First-principles data

Crystal  Symmetry  System  Functional  Result
rhombohedral AgIn2F7  R-3m  uniaxial strain ∥ [0001]: -2.25%  r²SCAN  energy relative to the unstrained cell 2.747 meV/atom; uniaxial stress, positive in tension -2.648 GPa
orthorhombic V3GeN  Cmcm  (001) biaxial strain, ε∥ = +3.6%, ε⊥ = 0  r²SCAN  density of states within about 0.2 eV of the Fermi level 0.751 states/eV per atom; energy relative to the unstrained cell 35.41 meV/atom; mean in-plane stress, positive in tension 12.56 GPa
rhombohedral Sr2La2NiW2O12  R-3m  -  SevenNet-0 (machine-learned potential)  volume 13.1 Å³ per atom
D022 Pd3In  -  biaxially strained by -3% in the (001) plane  r²SCAN  strain normal to the (001) plane 4.652 %